O4ScSrY (space group Pnma) / r2SCAN+rVV10 / theoretical bandgap energy 4.08 eV
Li2Se3Sn (space group Cc) / r2SCAN+rVV10 / theoretical bandgap energy 1.69 eV
cubic BaSnO3 (space group Pm-3m) / DD-r2SCANH with spin-orbit coupling / theoretical bandgap energy 3.71 eV; vs measured: band gap 2.99 eV (cubic perovskite, single crystal, 297 K, indirect, optical transmission)
Ag2Ba2Se3 (space group C2/m) / HSE06 / theoretical bandgap energy 1.82 eV
Ba3Lu2O6 (space group I4/mmm) / an optimally tuned hybrid with spin-orbit coupling / theoretical bandgap energy 4.65 eV
CaMg5Sb4 (space group P-3m1) / HSE06 / theoretical bandgap energy 0.82 eV
lanthanum zirconate pyrochlore / an optimally tuned hybrid with spin-orbit coupling / theoretical bandgap energy 6.19 eV
SrSn2O3 (space group P21/c) / r2SCAN / theoretical bandgap energy 2.55 eV
Pb2ZrTiO6 (space group P4mm) / r2SCAN / theoretical bandgap energy 2.81 eV
wurtzite MgTe (space group P63mc) / DD-RSH-CAM with spin-orbit coupling / theoretical bandgap energy 3.73 eV; vs measured: band gap 3.49 eV (β, wurtzite, direct)
SrY2Se4 (space group Pnma) / r2SCAN+rVV10 / theoretical bandgap energy 1.80 eV
chalcopyrite cadmium silicon arsenide (space group I-42d) / HSE06 / theoretical bandgap energy 1.43 eV; vs measured: band gap 1.52 eV